{"formula": "Ag8 Pb1", "sg": "I4/mmm", "xc": "PET-MAD-S 1.6 (machine-learned potential)", "lowest zone-centre optic mode frequency (negative when imaginary) [cm^-1]": 64.84}
{"formula": "Cu1 Pt3 Sn6", "sg": "R-3m", "xc": "DFT-r2SCAN", "volume per atom [Å³/atom]": 22}
{"formula": "Cu13 Pd2", "sg": "P-1", "case": "(001) in-plane biaxial strain of +3%", "xc": "DFT-HSE06", "DOS within ~0.4 eV of E_F [states/eV per atom]": 0.232}
{"formula": "Co4 Fe3 Pd1", "sg": "Pm", "case": "(001) in-plane biaxial strain of -0.75%", "xc": "EAM (force field)", "volume per atom [Å³/atom]": 12}
{"formula": "Co1 Fe5 Ni1", "sg": "R3m", "xc": "DFT-PBEsol", "remark": "doubtful", "lattice parameter along the a axis [Å]": 2.424, "lattice parameter c [Å]": 41.87, "volumetric mass density [g/cm^3]": 9.277, "⟨d_NN⟩ [Å]": 2.420}
{"formula": "Mn1 Pd1 Pt2 Ru8", "sg": "Amm2", "xc": "DFT-r2SCAN", "remark": "not the ground state", "enthalpy of formation [eV/atom]": 0.1}
{"formula": "Hf1 Si4 W2 Zr1", "sg": "Pmmm", "xc": "DFT-r2SCAN", "DOS within ~0.2 eV of E_F [states/eV per atom]": 0.530}
{"formula": "Fe2Ru9Cu", "sg": "P4/mmm", "xc": "PBEsol+DMFT", "largest long-lived d-shell local moment in the paramagnetic state [μB]": 0.655, "max. d-shell μ_inst [μB]": 1.993, "mass enhancement factor": 1.401}